We ran DFT-r2SCAN on a neutral Si vacancy (site 2 of 2) in Si2GeN4 [P21/m] (28-atom cell) and found that its theoretical max. energy gap near E_F is 2.412 eV and its theoretical energy gap between occupied and unoccupied states is 0.188 eV. We ran DFT-PBE on the Ni(Zn)^0 defect (6-fold site) in nickel zinc oxide Ni3Zn2O8 [P63mc, #186] (relative to the pure elements, supercell of 26 atoms) and found that its formation energy E_f is 0.63 eV.